Calculated properties

Within transition-state theory on r2SCAN+rVV10, the reaction MoOCl3* + H2 → MoHOCl2* + HCl on methyl-terminated amorphous SiO2 (model SiOCH, 2.8 Si-CH3 nm⁻² and 1.4 OH nm⁻²) with MoOCl4 chemisorbed via O-H* + MoOCl4 → O-MoOCl3* + HCl (1.45 nm² supercell, gas pressure 10 Pa) (remark: not checked against measurements; one patch of a glass that a learned potential made; the reference surface relaxed to a lower form; the slab may have a lower form) is found to have an Arrhenius activation energy at 250 °C, relative to the adsorbed state of 1.16 eV, a lg(A/s⁻¹) for the forward reaction of the adsorbed reactant, T = 250 °C of 9.9, a log10(k/s⁻¹) from the adsorbed state at 250 °C of -1.3, a log10(k_rev/s⁻¹) at 250 °C of 6.9, an Arrhenius activation energy for desorption of the gaseous product at 250 °C of 0.15 eV and a log10 of the frequency factor for desorption of the gaseous product in s⁻¹ at 250 °C of 14.2.
MoOCl4 adsorbed on amorphous Si2N2O with 1.7 NH2, 3.4 OH and 3.4 NH per nm² (1.18 nm² cell, gas at 10 Pa) was studied in transition-state theory on optB88-vdW//r2SCAN+rVV10 (remark: not checked against measurements; one patch of a glass that a learned potential made; the slab has a lower form), where its common logarithm of the fraction of sites occupied by the intact molecule at equilibrium at 250 °C, disregarding reactions equals -2.4.
gaseous NOI (name: iodooxonitrogen) was studied in ωB97M-V//ωB97X-D3(BJ), where its I 5p AO contribution to the ionized MO (vertical ionization) equals 96 % and its RMS radius of the vertically ionized orbital equals 1.5 Å.
A surface Zn atom (bonded to 3 O, and to C of the adsorbate; 1.6 Å below the adsorbate-free surface's top heavy atom) beside intact adsorbed GaMe3 on bare a-InGaZnO4 (areal coverage of 0.86 per square nanometer) was studied in r2SCAN+rVV10 (remark: one small patch, and a learned potential made the glass; at best metastable, as a reacted form is lower), where its minimum bond distance r_min(Zn–O) equals 1.92 Å, its maximum Zn–O bond length equals 2.04 Å and its Zn–C bond length to the adsorbate equals 2.32 Å.
Within rev-vdW-DF2, CF3COOH on the bare RuAl(110) surface (non-dissociative adsorption, θ = 1.00 nm⁻²) (remark: the same calculation in r2SCAN+rVV10 missed its lab check) is found to have a binding energy to the surface (negative if bound) of -1.19 eV.
MoO on Si-terminated tetragonal MoSi2(112) with 12.1 preadsorbed O atoms per nm² (1.24 nm² surface supercell) was studied in RPBE//rev-vdW-DF2 (remark: the same calculation in rev-vdW-DF2 missed its lab check on clean surfaces; the surface itself rearranges; the layer rearranges into a higher form than its reference, and a lower one may exist; an adsorbed atom has sunk below the surface; the layer has a lower arrangement that the search missed; may include a further rebuilding of the surface), where its reaction energy of formation from solid molybdenum, gaseous H2O and gaseous H2 equals 1.02 eV and its ΔE_ads relative to the clean surface (positive = weaker adsorption) equals 1.57 eV.
AlN, layered hexagonal, buckling suppressed by constraint, Sc dopant on 16.7% of cation sites (in-plane lattice fixed to that of wurtzite (0001) at 0% biaxial strain, one Al40Sc8N48 special quasirandom structure) was studied in r2SCAN+rVV10, where its V/N_cation equals 19.46 Å³, its c/a equals 1.398 and its average biaxial film stress σf (compressive negative) equals -30.6 GPa.
Within ωB97X-D3(BJ), gaseous ZrH3(SH)⁺ (doublet, rearranged, cation of: trihydrido(sulfanyl)zirconium) is found to have a zero-point energy correction of 0.785 eV, a lowest harmonic vibrational frequency of 163 cm⁻¹ and a maximum harmonic vibrational wavenumber of 3780 cm⁻¹.
Within ωB97M-V//r2SCAN+rVV10, GeH4 adsorbed on hydroxylated bixbyite Y2O3(111) with 3.1 × 10¹⁴ bridging OH per cm² (non-dissociative adsorption, θ = 0.52 nm⁻²) (remark: not checked against measurements) is found to have a binding energy to the surface (negative if bound) of -0.43 eV.
Sn-doped monoclinic HfO2 (P21/c) with 12.5% of cation sites substituted (0 GPa, Hf28Sn4O64 quasirandom supercell, single configuration) was studied in HSE06, where its mean static dielectric constant at fixed strain equals 17.4, its minimum principal static dielectric constant (clamped, constant strain) equals 14.3, its middle eigenvalue of the static dielectric tensor at fixed strain equals 17.8 and its maximum principal value of the clamped static dielectric tensor (constant strain) equals 20.2.
Within ωB97M-V//r2SCAN+rVV10, the reaction AsH2C(CH3)3(g) → AsHC(CH3)3* + H* (dissociative adsorption) at the two atoms of one dimer (bare Ge and bare Ge) on otherwise H-passivated Si(001)-2×1 surface (surface cell area 2.36 nm²) (remark: not checked against measurements) is found to have a ΔE_ads before reaction (negative if bound) of -1.34 eV and a reaction energy with the separated reactants as the zero of energy, to the product of -2.31 eV.
Within RPBE//r2SCAN+rVV10, the removal of one surface atom as H2O(g) on rearranged fluorinated β-Ga2O3(010) (terminal F and μ-F) + 1.5 adsorbed HF/nm² (surface unit cell of 1.37 nm²) (remark: not checked against measurements; a rebuilt layer, which a real surface needn't reach; an upper bound) is found to have a lowest removal energy found among the sites, with any ligands supplied by the surface of 0.96 eV.
Within r2SCAN+rVV10//rev-vdW-DF2, the NiI adsorbate on the Ni/Si-terminated NiSi(111) facet (remark: the same calculation in rev-vdW-DF2 missed its lab check) is found to have a reaction energy of formation from solid nickel, gaseous HI and gaseous H2 of -2.45 eV.
The etch step (*Si)SiHCl2 + HF(g) → *SiH + SiHCl2F(g) (HF breaking the last Si-Si back bond) on hydrogen-terminated silicon (111) with one Si-H bond per top-layer atom (1.15 nm² supercell) was studied in HSE06-D3(BJ)//r2SCAN+rVV10 with a CCSD(T) cluster correction (remark: not checked against measurements), where its energy of adsorption before reaction (negative = favourable) equals -0.16 eV, its reaction energy from separated reactants to separated products equals -1.02 eV, its reaction energy before product desorption (relative to isolated reactants) equals -1.28 eV and its desorption energy E_des of the volatile product equals 0.27 eV.
Within rev-vdW-DF2, the reaction ScCp3* → Sc(cyclo[CCHCHCHCH])Cp2* + H* on Al/Sc-terminated Al3Sc(111) (remark: a lower path, on which other bonds change too, may exist) is found to have a stretched C-H bond length in the TS geometry (bond breaking) of 1.72 Å, an absolute value of the transition-state imaginary frequency, frozen slab of 650 cm⁻¹, a net adsorbate charge at the transition state from Bader analysis of -1.09 e and a ZPE correction to the forward barrier of -0.20 eV.
An O atom (bonded to 2 In, 1 Ga and 1 Zn; 2.92 Å from the defect) at an O vacancy holding one H (charge +1; as H on metal; the missing O was bonded to 1 In, 1 Ga and 1 Zn; nearest metals Ga at 1.9 Å, Zn at 2.3 Å, In at 2.6 Å, Zn at 3.0 Å and In at 3.5 Å) in a-InGaZnO (In:Ga:Zn = 4:2:3) was studied in r2SCAN (remark: such values missed their lab check; a learned potential made the glass; the sign means little, as η is near 1), where its C_Q(¹⁷O) equals -1.82 MHz and its asymmetry parameter η of the electric field gradient tensor equals 0.97.
Within r2SCAN+rVV10, the reaction O-H* + MoOCl4 → O-MoOCl3* + HCl on disordered RuO2 layer on Ru(0001), with 3.8 OH per nm² (a model of ruthenium's native oxide) (1.57 nm² cell) (remark: one patch of a glass that a learned potential made; other bonds change too) is found to have a Mo-O distance of the bond formed in the reaction, in the product geometry of 1.75 Å.
Within r2SCAN+rVV10, SiH2 adsorbed on the clean Ru(0001) surface (coverage 0.99 per nm², reacted: split into SiH (on Ru) and H (on Ru), 1 Si-H bond opened) (remark: this method missed its lab check; other products may be lower) is found to have an energy of reactive adsorption from the gas phase, negative for exothermic adsorption of -5.30 eV.
Within ωB97M-V//ωB97X-D3(BJ), the pre-reaction complex of the gas-phase oxidative addition Ni(PF3)3 + Si2H6 → Ni(SiH3)2(PF3)3 (spin multiplicity 1) (remark: not checked against measurements) is found to have an enthalpy relative to the separated reactants at 298 K of -73.5 kJ/mol.
Within rev-vdW-DF2, Cu incorporated at one Si lattice site lying 2.1 Å under the mixed Ru/Si termination of CsCl-type RuSi(110) is found to have a Cu height above the topmost atoms of the clean surface of -2.15 Å, a deviation of the copper atom from the regular lattice position of 0.05 Å, a Cu–Ru nearest-neighbour distance of 2.51 Å, a Cu–Si nearest-neighbour distance of 2.87 Å, a Bader charge on Cu of 0.16 e and a maximum relaxation distance of any host atom of 0.10 Å.
An O atom (bonded to 1 In, 1 Ga and 1 Zn; 2.76 Å from the defect) at an O vacancy holding two H (charge 0; as two H on metals; the missing O was bonded to 2 In and 2 Zn; nearest metals Zn at 2.0 Å, In at 2.1 Å, In at 2.2 Å, Zn at 2.5 Å and Zn at 3.4 Å) in a-InGaZnO (In:Ga:Zn = 2:1:1) was studied in LAK on r2SCAN geometries (remark: such values missed their lab check; a learned potential made the glass), where its C_Q(¹⁷O) equals 4.05 MHz.
A loss peak (mostly the Ge-H stretch of GeH bonded to three Ge) in the infrared difference spectrum (after less before, reacting groups only, field normal to the surface, 20 cm-1 line width) of the step SiH3CH3(g) → SiH2CH3* + H* (at two bonded surface atoms (bare Ge and bare Ge)) on otherwise H-covered Ge(110) (1.4 nm² cell) was studied in r2SCAN+rVV10 (remark: the product may have lower forms), where its harmonic wavenumber equals 2016 cm⁻¹.
The In–vacancy pair moving on the Ti sublattice in α-titanium (path: the lowest for long-range travel within one plane) was studied in PBEsol, where its diffusion barrier equals 0.53 eV.
Within B3LYP-D4/C-PCM with no outer waters, the neutral complex [Zr(C2H5O7P2)(OH)(H2O)4] in water (dodecahedral, singlet, ligand bound by 3 phosphoryl O, protonated at alcohol O and phosphoryl O; ligand, in any protonation state: 1-hydroxyethane-1,1-diphosphonate) is found to have a shortest bond length from Zr to the ligand's phosphoryl O of 2.138 Å, a longest bond length from Zr to the ligand's phosphoryl O of 2.279 Å, a Zr–O(hydroxo) bond length of 2.013 Å, a shortest Zr–O(water) distance of 2.306 Å and a Zr–H2O bond length (max) of 2.346 Å.